* K2SiF6:Mn⁴⁺ at 8 GPa: our DFT code and PySCF (periodic CASCI) ⁴T_2 absorption 2.595 eV, Stokes shift of the ⁴T_2 state 0.402 eV, emission energy 1.809 eV